DFT results

A Zn atom (bonded to 4 O and 1 H; to 5 O without the defect; 1.67 Å from the defect) at an O vacancy holding one H (charge -1; as H on metal; the missing O was bonded to 1 Ga and 3 Zn; nearest metals Zn at 1.7 Å, Ga at 2.1 Å, Zn at 2.5 Å, Zn at 2.8 Å and In at 2.8 Å) in amorphous In-Ga-Zn oxide (In:Ga:Zn = 2:1:2) was studied in r²SCAN (remark: such values missed their lab check; a learned potential made the glass; it may ionize in a larger cell; metals trap two of the electrons, and in HSE06 such forms are almost never as stable as charge +1), where its ⁶⁷Zn quadrupolar coupling constant C_Q equals 24.3 MHz and its asymmetry parameter η of the electric field gradient tensor equals 0.55.

Within DD-r2SCAN, the O_C–V_C pair in 4H-SiC (hk configuration on C sites, total magnetic moment 1 μ_B for q = +3 and 0 μ_B for q = +2) (remark: one charge is never the lowest (negative U); the pair isn't bound at some charges; such values missed their lab check) is found to have a vertical emission energy for radiative electron capture at charge state +3 of 2.47 eV and a vertical optical ionization energy, hole to the valence band, initial charge state +3 of 1.03 eV.